First-principles data

[r2SCAN+rVV10] amorphous phase of Na2Si2O5, reaction Na-O + H2 → Na-H + H-O of one molecule with one Na-O bond, at one 2.34 Å bond picked for a low transition state and for a low product, with the attacked Na bonded to 4 O, and the leaving O to 1 Si and 3 Na at angles of 101°, 104° and 135° to the bond, at the transition state (remark: a learned potential made the glass; other bonds change too; the attacked bond doesn't fully break): Bader charge on Na at the site of attack = 0.86 e, net Bader charge on the departing O = -1.46 e, QTAIM charge of the molecule's attacking H atom = -0.78 e, Bader charge on the transferred H atom = 0.61 e